First-principles data

amorphous In2O3, O atom (bonded to 3 In at 2.06 to 2.18 Å), defect-free, quenched sample 5; r2SCAN with semicore states (remark: such values missed their lab check; a learned potential made the glass); NQCC C_Q for ¹⁷O 4.06 MHz
amorphous In-Zn oxide (In:Zn = 1:2), O atom (bonded to 1 In and 3 Zn; 3.84 Å from the defect) at interstitial H (charge -1; as a hydroxyl; nearest metals Zn at 2.4 Å, Zn at 2.4 Å, Zn at 2.4 Å, Zn at 2.4 Å and In at 2.5 Å); LAK on r2SCAN geometries (remark: such values missed their lab check; a learned potential made the glass; it may ionize in a larger cell; metals trap two of the electrons, and in HSE06 such forms are almost never as stable as charge +1); NQCC C_Q for ¹⁷O -2.15 MHz
amorphous In-Ga-Zn-O (In:Ga:Zn = 3:2:1), O atom (bonded to 2 In and 1 Ga; 3.96 Å from the defect) at an O vacancy (charge 0; the missing O was bonded to 1 In, 2 Ga and 1 Zn; nearest metals Ga at 1.8 Å, In at 1.8 Å, Zn at 2.5 Å, Ga at 2.5 Å and Ga at 3.5 Å); r2SCAN (remark: such values missed their lab check; a learned potential made the glass); NQCC C_Q for ¹⁷O 1.96 MHz; η (EFG) 0.39
amorphous In-Zn oxide (In:Zn = 2:1), O atom (bonded to 2 In and 2 Zn; 2.83 Å from the defect) at an O vacancy holding two H (charge 0; as two H on metals; the missing O was bonded to 4 In; nearest metals In at 2.1 Å, In at 2.3 Å, In at 2.4 Å, In at 2.8 Å and Zn at 3.7 Å); HSE06 on r2SCAN geometries (remark: such values missed their lab check; a learned potential made the glass); NQCC C_Q for ¹⁷O 4.27 MHz
amorphous Ga₂O₃ (a-Ga₂O₃), O atom (bonded to 3 Ga; 2.98 Å from the defect) at an O vacancy (charge 0; the missing O was bonded to 3 Ga; nearest metals Ga at 1.4 Å, Ga at 1.7 Å, Ga at 2.3 Å, Ga at 3.0 Å and Ga at 3.6 Å); LAK on r2SCAN geometries (remark: such values missed their lab check; a learned potential made the glass); NQCC C_Q for ¹⁷O 4.07 MHz
amorphous In-Ga-Zn oxide (In:Ga:Zn = 3:1:1), O atom (bonded to 2 In and 1 Ga at 1.87 to 2.21 Å), defect-free, quenched sample 6; r2SCAN with semicore states (remark: such values missed their lab check; a learned potential made the glass); NQCC C_Q for ¹⁷O 3.61 MHz
amorphous indium zinc oxide with an atomic In:Zn ratio of 1:3, O atom (bonded to 3 In and 2 Zn; 3.06 Å from the defect) at an O vacancy holding one H (charge -1; as H on metal; the missing O was bonded to 1 In and 3 Zn; nearest metals Zn at 1.9 Å, Zn at 2.1 Å, Zn at 2.1 Å, In at 2.2 Å and Zn at 3.1 Å); HSE06 on r2SCAN geometries (remark: such values missed their lab check; a learned potential made the glass; it may ionize in a larger cell; metals trap two of the electrons, and in HSE06 such forms are almost never as stable as charge +1); NQCC C_Q for ¹⁷O 1.84 MHz
amorphous In-Ga-Zn-O (In:Ga:Zn = 1:1:4), O atom (bonded to 4 Zn; 3.43 Å from the defect) at an O vacancy (charge +2; the missing O was bonded to 4 Zn; nearest metals Zn at 1.9 Å, Zn at 2.0 Å, Zn at 2.2 Å, Zn at 2.5 Å and Zn at 3.4 Å); r2SCAN (remark: such values missed their lab check; a learned potential made the glass; includes a lasting rearrangement of the glass; the sign means little, as η is near 1); NQCC C_Q for ¹⁷O -2.17 MHz; η (EFG) 0.92